Formula	System	Functional	Remark	Result
gaseous Nb(OEt)3	name: triethoxoniobium	PBE0-D3(BJ)//ωB97X-D3(BJ)	-	Eel(S = 1) − Eel(S = 0) 0.14 eV
gaseous IrOCl	name: chlorooxoiridium	B2GP-PLYP-D3(BJ)//ωB97X-D3(BJ)	-	Eel(S = 1) − Eel(S = 0) 0.62 eV
gaseous RuF(CO)2⁺	singlet, cation of: dicarbonylfluororuthenium	ωB97M-V//ωB97X-D3(BJ)	a ground state's spin is unsure	Eel(S = 1) − Eel(S = 0) 0.05 eV
gaseous Ta(NtBu)(NMe2)	name: (tert-butylimido)(dimethylamido)tantalum	r2SCAN-D4//ωB97X-D3(BJ)	-	Eel(S = 1) − Eel(S = 0) 0.31 eV
gaseous WF4	name: tungsten tetrafluoride	PBE0-D3(BJ)//ωB97X-D3(BJ)	-	Eel(S = 1) − Eel(S = 0) 0.41 eV
gaseous MoCpH(CO)	name: carbonyl(cyclopentadienyl)hydridomolybdenum	r2SCAN-D4//ωB97X-D3(BJ)	-	Eel(S = 1) − Eel(S = 0) 0.12 eV; electronic energy of the quintet relative to the singlet 0.13 eV
gaseous HfH2	name: hafnium dihydride	PBE0-D3(BJ)//ωB97X-D3(BJ)	-	Eel(S = 1) − Eel(S = 0) 0.16 eV
gaseous IrClBr3⁺	singlet, cation of: tribromochloroiridium	ωB97M-V//ωB97X-D3(BJ)	-	Eel(S = 1) − Eel(S = 0) 0.45 eV
gaseous Mo(iPrCp)2H⁺	singlet, rearranged, cation of: hydridobis(isopropylcyclopentadienyl)molybdenum	ωB97M-V//ωB97X-D3(BJ)	a ground state's spin is unsure	Eel(S = 1) − Eel(S = 0) 0.01 eV
gaseous IrMeF⁻	singlet, rearranged, anion of: fluoro(methyl)iridium	r2SCAN-D4//ωB97X-D3(BJ)	a ground state's spin is unsure	Eel(S = 1) − Eel(S = 0) 0.22 eV
gaseous RhOF2⁺	singlet, cation of: difluorooxorhodium	ωB97M-V//ωB97X-D3(BJ)	a ground state's spin is unsure	Eel(S = 1) − Eel(S = 0) 0.10 eV; electronic energy of the quintet relative to the singlet 0.58 eV
gaseous Pt(MeCp)Me	name: methyl(methylcyclopentadienyl)platinum	r2SCAN-D4//ωB97X-D3(BJ)	a ground state's spin is unsure	Eel(S = 1) − Eel(S = 0) 0.14 eV
gaseous Mo(NtBu)2Br⁻	singlet, anion of: bromobis(tert-butylimido)molybdenum	B2GP-PLYP-D3(BJ)//ωB97X-D3(BJ)	-	Eel(S = 1) − Eel(S = 0) 0.36 eV
gaseous FeCp(CO)2⁻	singlet, anion of: dicarbonyl(cyclopentadienyl)iron	PBE0-D3(BJ)//ωB97X-D3(BJ)	the triplet is spin-contaminated, so the true gap may differ much	Eel(S = 1) − Eel(S = 0) 0.56 eV
gaseous IrCp(SMe2)	name: (cyclopentadienyl)(dimethyl sulfide)iridium	ωB97M-V//ωB97X-D3(BJ)	a ground state's spin is unsure	Eel(S = 1) − Eel(S = 0) 0.04 eV
gaseous RuOCl3⁻	singlet, anion of: trichlorooxoruthenium	r2SCAN-D4//ωB97X-D3(BJ)	-	Eel(S = 1) − Eel(S = 0) 0.35 eV
gaseous Ru(C2H4)(CO)2	name: dicarbonyl(ethylene)ruthenium	B2GP-PLYP-D3(BJ)//ωB97X-D3(BJ)	-	Eel(S = 1) − Eel(S = 0) 0.71 eV
gaseous AuO⁻	singlet, anion of: gold monoxide	B2GP-PLYP-D3(BJ)//ωB97X-D3(BJ)	-	Eel(S = 1) − Eel(S = 0) 0.67 eV
gaseous ScMe2⁻	singlet, anion of: dimethylscandium	ωB97M-V//ωB97X-D3(BJ)	-	Eel(S = 1) − Eel(S = 0) 0.44 eV
gaseous ZrCl2Br⁻	singlet, anion of: bromodichlorozirconium	PBE0-D3(BJ)//ωB97X-D3(BJ)	a ground state's spin is unsure	Eel(S = 1) − Eel(S = 0) -0.07 eV
gaseous Mo(EtCp)(CO)(NO)	name: carbonyl(ethylcyclopentadienyl)(nitrosyl)molybdenum	PBE0-D3(BJ)//ωB97X-D3(BJ)	-	Eel(S = 1) − Eel(S = 0) 0.22 eV
gaseous TeOF⁻	singlet, anion of: fluorooxotellurium	PBE0-D3(BJ)//ωB97X-D3(BJ)	-	Eel(S = 1) − Eel(S = 0) 0.35 eV
gaseous ScH	name: scandium monohydride	r2SCAN-D4//ωB97X-D3(BJ)	a ground state's spin is unsure	Eel(S = 1) − Eel(S = 0) -0.02 eV
gaseous TaCl3	name: tantalum trichloride	B2GP-PLYP-D3(BJ)//ωB97X-D3(BJ)	a ground state's spin is unsure	Eel(S = 1) − Eel(S = 0) 0.05 eV
gaseous Se(NH2)⁺	singlet, cation of: amidoselenium	B2GP-PLYP-D3(BJ)//ωB97X-D3(BJ)	-	Eel(S = 1) − Eel(S = 0) 0.15 eV
gaseous Zr(NH2)2(NMe2)⁻	singlet, anion of: diamido(dimethylamido)zirconium	ωB97M-V//ωB97X-D3(BJ)	-	Eel(S = 1) − Eel(S = 0) 0.56 eV
gaseous Mo(O)Et⁺	singlet, rearranged, cation of: ethyloxomolybdenum	ωB97M-V//ωB97X-D3(BJ)	a ground state's spin is unsure	Eel(S = 1) − Eel(S = 0) 0.09 eV
gaseous La(iPr-fmd)	name: (N,N'-diisopropylformamidinato)lanthanum	B2GP-PLYP-D3(BJ)//ωB97X-D3(BJ)	a ground state's spin is unsure	Eel(S = 1) − Eel(S = 0) 0.32 eV
gaseous AlO2⁺	singlet, rearranged, cation of: aluminium dioxide	B2GP-PLYP-D3(BJ)//ωB97X-D3(BJ)	a ground state's spin is unsure	Eel(S = 1) − Eel(S = 0) 0.03 eV
gaseous WI5⁺	singlet, cation of: tungsten pentaiodide	PBE0-D3(BJ)//ωB97X-D3(BJ)	a ground state's spin is unsure; the ion may have a lower form	Eel(S = 1) − Eel(S = 0) 0.19 eV
gaseous GaMe2(AsH3)⁻	singlet, anion of: (arsine)dimethylgallium	B2GP-PLYP-D3(BJ)//ωB97X-D3(BJ)	-	Eel(S = 1) − Eel(S = 0) 0.65 eV
gaseous Ni(acac)2	name: bis(acetylacetonato)nickel	r2SCAN-D4//ωB97X-D3(BJ)	a ground state's spin is unsure	Eel(S = 1) − Eel(S = 0) 0.21 eV